Simulation summary

crystal  symmetry  system  functional  result  experiment
Zn3Te4  C2/c  -  r²SCAN+rVV10  density 5.68 g/cc; decomposition energy (negative if stable) 79 meV atom⁻¹; cohesive energy 2.51 eV atom⁻¹  -
RbNa2Cu3P2  R-3m  -  r²SCAN  density 3.93 g/cc; decomposition energy (negative if stable) -21 meV atom⁻¹; cohesive energy 3.09 eV atom⁻¹  -
TaRuAs  F-43m  -  r²SCAN  density 11.36 g/cc; decomposition energy (negative if stable) -27 meV atom⁻¹; cohesive energy 6.21 eV atom⁻¹  -
MgGeN2  I-42d  -  r²SCAN  density 4.43 g/cc; decomposition energy (negative if stable) 27 meV atom⁻¹; cohesive energy 4.50 eV atom⁻¹  MgGeN2 (Pna21): density 4.41 g/cm³ (X-ray density, X-ray powder diffraction)
epsilon-Zn(OH)2  -  -  r²SCAN  density 3.15 g/cc; decomposition energy (negative if stable) -1 meV atom⁻¹; cohesive energy 3.65 eV atom⁻¹  density 3.053 g/cm³ (ε)
KHg2AlO4  P2/c  -  r²SCAN  density 6.08 g/cc; decomposition energy (negative if stable) 83 meV atom⁻¹; cohesive energy 3.60 eV atom⁻¹  -
NaAcMg4Zn12N12  R3  -  r²SCANh  density 6.08 g/cc; decomposition energy (negative if stable) 48 meV atom⁻¹  -
Ba2Ta5O9  P4/mmm  -  r²SCAN  density 10.35 g/cc; decomposition energy (negative if stable) 15 meV atom⁻¹; cohesive energy 7.17 eV atom⁻¹; density of states at the Fermi energy 0.13 per eV per atom  -
Zr7C4N2S2  P-3m1  -  r²SCAN  density 5.96 g/cc; decomposition energy (negative if stable) 111 meV atom⁻¹; cohesive energy 7.11 eV atom⁻¹; density of states at the Fermi energy 0.19 per eV per atom  -
Al2V4O13  C2/m  -  r²SCAN  density 3.69 g/cc; decomposition energy (negative if stable) 35 meV atom⁻¹; cohesive energy 5.99 eV atom⁻¹  -
BiInO3  Pnma  -  r²SCAN  density 8.49 g/cc; decomposition energy (negative if stable) 51 meV atom⁻¹; cohesive energy 4.13 eV atom⁻¹  -
NbWO5  Pnma  -  r²SCAN+U  density 6.11 g/cc; decomposition energy (negative if stable) 24 meV atom⁻¹  -
Mn5Si3C  P63/mcm  -  r²SCAN  density 6.04 g/cc; decomposition energy (negative if stable) 91 meV atom⁻¹; cohesive energy 4.44 eV atom⁻¹; density of states at the Fermi energy 0.47 per eV per atom  -
Nb6CoGa3  Amm2  -  r²SCAN  density 8.31 g/cc; decomposition energy (negative if stable) 75 meV atom⁻¹; cohesive energy 5.47 eV atom⁻¹; density of states at the Fermi energy 0.57 per eV per atom  -
Tl2SnTe5  I4/mcm  -  r²SCAN+rVV10  density 7.25 g/cc; decomposition energy (negative if stable) -1 meV atom⁻¹; cohesive energy 2.82 eV atom⁻¹  density 7.4 g/cm³ (tetragonal, X-ray density, calculated from lattice parameters)
Bi2TiO5  Cm  spin-unpolarized  r²SCAN  density 7.38 g/cc; cohesive energy 4.92 eV atom⁻¹  -
MgAl3SnN5  C2221  -  r²SCAN  density 4.18 g/cc; decomposition energy (negative if stable) 59 meV atom⁻¹; cohesive energy 5.09 eV atom⁻¹  -
Y4C2Se  R-3m  -  rev-vdW-DF2  density 5.06 g/cc; decomposition energy (negative if stable) 19 meV atom⁻¹; density of states at the Fermi energy 0.43 per eV per atom  -
BaLaW2ON5  Cm  -  r²SCAN  density 8.95 g/cc; cohesive energy 6.22 eV atom⁻¹  -
Li2Ba2CdTe3F2  Imm2  -  r²SCAN  density 5.07 g/cc; cohesive energy 3.83 eV atom⁻¹  -
YAg2SnTe4  R-3m  -  r²SCAN  density 6.78 g/cc; decomposition energy (negative if stable) 42 meV atom⁻¹; cohesive energy 3.38 eV atom⁻¹; density of states at the Fermi energy 0.17 per eV per atom  -
HgBe4Te5  I-4  -  r²SCAN+rVV10  density 5.93 g/cc; decomposition energy (negative if stable) 18 meV atom⁻¹; cohesive energy 3.25 eV atom⁻¹  -
CrMoO4  P-421m  -  r²SCAN+U  density 5.53 g/cc; decomposition energy (negative if stable) -12 meV atom⁻¹  -
NaNd3Al2O8  Amm2  -  r²SCAN  density 6.35 g/cc; decomposition energy (negative if stable) 24 meV atom⁻¹  -
Cs2Li2Ge4Ta2O15  R32  -  r²SCAN  density 4.98 g/cc; decomposition energy (negative if stable) 76 meV atom⁻¹; cohesive energy 5.41 eV atom⁻¹  -
SrCaZr10Bi2N5  Cmcm  -  r²SCAN  density 6.64 g/cc; decomposition energy (negative if stable) 42 meV atom⁻¹; cohesive energy 5.97 eV atom⁻¹; density of states at the Fermi energy 0.50 per eV per atom  -
Ta3Co2Pd2  I4/mmm  spin-unpolarized  r²SCAN  density 14.18 g/cc; cohesive energy 6.08 eV atom⁻¹; density of states at the Fermi energy 0.777 per eV per atom  -
zircon LuVO4  -  -  r²SCAN  density 6.30 g/cc; decomposition energy (negative if stable) -195 meV atom⁻¹; cohesive energy 6.64 eV atom⁻¹  density 6.266 g/cm³ (zircon-type, single crystal, 296 K, X-ray density, single-crystal X-ray diffraction)
Sr2Cu2ThS5  C2/m  -  r²SCAN  density 5.13 g/cc; decomposition energy (negative if stable) -7 meV atom⁻¹; cohesive energy 4.97 eV atom⁻¹  -
LiBe2BO4  Pnma  -  r²SCAN  density 2.94 g/cc; decomposition energy (negative if stable) 16 meV atom⁻¹; cohesive energy 6.10 eV atom⁻¹  -
Ba4Tb8Rh12Ir11  P2/m  -  r²SCAN  density 12.81 g/cc; decomposition energy (negative if stable) 37 meV atom⁻¹; density of states at the Fermi energy 0.67 per eV per atom  -
Er2NiRuSn2SiTe  P4/nmm  -  r²SCAN  density 8.72 g/cc; density of states at the Fermi energy 0.37 per eV per atom  -